DFT results

VNiAs (Pnma) | r2SCAN meta-GGA (remark: metallic, and in good metals electrons carry most of the heat) | B/G: 1.99 | longitudinal speed of sound: 5.76 km s⁻¹ | sound velocity v_T (shear mode): 3.16 km s⁻¹ | v_m: 3.53 km s⁻¹ | θ_D: 444 K | minimum phonon thermal conductivity: 1.2 W/mK
ScTi2Pt9 (P4/mmm) | r2SCAN meta-GGA | reflectivity (450 nm): 61 % | reflectivity (550 nm): 63 % | reflectivity (633 nm): 59 % | reflectivity (650 nm): 59 %
LiNbF6 (R-3) | r2SCAN meta-GGA | Nb 4d orbital occupancy per atom: 2.2 | barycentre of the filled part of the Nb 4d band referenced to the valence band edge E_v: -2.74 eV | F 2p orbital occupancy per atom: 5.5 | barycentre of the filled part of the F 2p band referenced to the valence band edge E_v: -1.20 eV
C10H8B2N4F4 (C2/m) | r²SCAN+rVV10 | energy separation between the two highest valence bands: 0.48 eV
NaPaI4 (C2/m) | r²SCAN+rVV10 | magnetic moment on the protactinium atom: 1.59 μ_B
Ca2MnPaO6 (P2_1/c) | r²SCAN+U | electron effective mass m_n* (density of states): 6.6 m0 | effective density of states for electrons at room temperature: 4.3e+20 cm^-3 | energy offset of the next same-spin conduction band: 0.00 eV | m_h*: 1.7 m0 | hole DOS mass m_dh: 3.2 m0 | N_V (300 K): 1.4e+20 cm^-3
Ba5Y8Zn4O21 (I4/m) | r2SCAN meta-GGA | electron effective mass m_n* (density of states): 3.5 m0 | effective density of states for electrons at room temperature: 1.6e+20 cm^-3 | CB1–CB2 separation: 0.33 eV | m_h*: 1.6 m0 | hole DOS mass m_dh: 2.5 m0 | N_V (300 K): 9.9e+19 cm^-3
C14H11Br2N (P21) | r²SCAN+rVV10 | average electron effective mass: 17.00 m0
NpOBr (P4/nmm) | r²SCAN+rVV10 | volume per atom: 19.8 Å^3/atom
Gd2TeO6 (P2_12_12_1) | r2SCAN meta-GGA | Gd 5d orbital occupancy per atom: 1.1 | barycentre of the filled part of the Gd 5d band referenced to the valence band edge E_v: -2.42 eV | Gd 4f orbital occupancy per atom: 7.1 | barycentre of the filled part of the Gd 4f band referenced to the valence band edge E_v: -2.08 eV | Te 5s orbital occupancy per atom: 0.7 | barycentre of the filled part of the Te 5s band referenced to the valence band edge E_v: -8.67 eV
Y2Zn7Ga (P-4m2) | r2SCAN meta-GGA | formation enthalpy: -0.40 eV atom⁻¹
NiPd3Au4 (I4/mmm) | r2SCAN meta-GGA | Ni–Au nearest-neighbor distance: 2.77 Å | Pd–Au nearest-neighbor distance: 2.77 Å
Hf6MnBi2 (P-62m) | r2SCAN meta-GGA | net magnetic moment μ: 0.00 μ_B/atom
CuMg14MnO16 (Pmmm) | r²SCAN+U | plasma frequency: 1.03 eV | √⟨v_F²⟩: 2.28 ×10⁵ m/s | ρ_0λ product: 116 ×10⁻¹⁶ Ω m² | ħω_p,min: 0.05 eV | largest principal plasma frequency: 1.38 eV | ρλ along the most favorable axis: 65.4 ×10⁻¹⁶ Ω m²
Sr3In (P4/mmm) | r2SCAN meta-GGA | magnetic moment on the indium atom: -0.04 μ_B
La5Gd3O12 (P1) | r2SCAN meta-GGA | volume per atom: 17.4 Å^3/atom
Ag3AsS4 (I-42m) | r2SCAN meta-GGA | electron effective mass m_n* (density of states): 0.17 m0 | effective density of states for electrons at room temperature: 1.7e+18 cm^-3 | CB1–CB2 separation: 1.91 eV | m_h*: 1.1 m0 | hole DOS mass m_dh: 4.4 m0 | N_V (300 K): 2.3e+20 cm^-3
C15H8O4 (P-1) | r²SCAN+rVV10 | C 2p orbital occupancy per atom: 2.6 | barycentre of the filled part of the C 2p band referenced to the valence band edge E_v: -4.88 eV | H 1s orbital occupancy per atom: 0.7 | barycentre of the filled part of the H 1s band referenced to the valence band edge E_v: -5.84 eV | O 2p orbital occupancy per atom: 4.6 | barycentre of the filled part of the O 2p band referenced to the valence band edge E_v: -3.71 eV
Nb3Rh2Ir3 (Immm) | r2SCAN meta-GGA | volume per atom: 15.3 Å^3/atom
Y3Sc3IrGe2 (Amm2) | r2SCAN meta-GGA | Sc–Ir nearest-neighbor distance: 2.74 Å | Sc–Ge nearest-neighbor distance: 2.91 Å | Y–Ir nearest-neighbor distance: 2.99 Å | Y–Ge nearest-neighbor distance: 3.07 Å
Cs2WI6 (Fm-3m) | r²SCAN+U+rVV10 shifted to the HSE06 gap | direct absorption coefficient at 589 nm: 3.9 per μm | theoretical maximum power conversion efficiency of a 0.5 μm thick solar cell from direct absorption: 20.0 %
Li2PbRuCl8 (P-1) | r²SCAN+rVV10 | Pb 6s orbital occupancy per atom: 2.0 | barycentre of the filled part of the Pb 6s band referenced to the valence band edge E_v: -6.61 eV | Pb 6p orbital occupancy per atom: 1.2 | Ru 4d orbital occupancy per atom: 6.3 | barycentre of the filled part of the Ru 4d band referenced to the valence band edge E_v: -3.42 eV | Cl 3p orbital occupancy per atom: 5.4
LaAu2 (P6/mmm) | r2SCAN meta-GGA | avg. Bader charge (La): 1.67 e | avg. Bader charge (Au): -0.84 e
C4H14N2O7S2Zn (P-1) | r²SCAN+rVV10 | stiffness matrix element C44: 12.8 GPa | stiffness matrix element C55: 14.7 GPa | stiffness matrix element C66: 11.5 GPa | stiffness matrix element C14: -0.8 GPa | stiffness matrix element C15: 1.3 GPa | stiffness matrix element C16: 0.7 GPa
TaFeRuGe (F-43m) | r2SCAN meta-GGA | wavelength at the reflectance minimum: 700 nm | reflectivity at the dip: 45 %
Ca5Pb3 (P6_3/mcm) | r2SCAN meta-GGA | D(E_F): 0.73 per eV per atom
Rh2Pd (P-3m1) | r2SCAN meta-GGA | maximum ρλ over the transport axes: 5.00 ×10⁻¹⁶ Ω m²
Y2CuS4 (P2_1/m) | r2SCAN meta-GGA | average Bader volume of Y: 14.4 Å3 | average Bader volume of Cu: 11.7 Å3 | average Bader volume of S: 24.2 Å3
Ba2ZnInN (P2_1/m) | r²SCAN+rVV10 | imaginary dielectric function ε_2 (interband only) at 3 eV: 6.2 | imaginary dielectric function ε_2 (interband only) at 5 eV: 4.8
Sr2RhPtAl4 (Amm2) | r2SCAN meta-GGA | imaginary dielectric function ε_2 (interband only) at 3 eV: 7.2 | imaginary dielectric function ε_2 (interband only) at 5 eV: 5.1
PbBiO2At (I4mm) | HSE06 hybrid DFT | calculated band gap E_g: 1.85 eV
C9H14Br4 (P-1) | r²SCAN+rVV10 | volume per atom: 10.8 Å^3/atom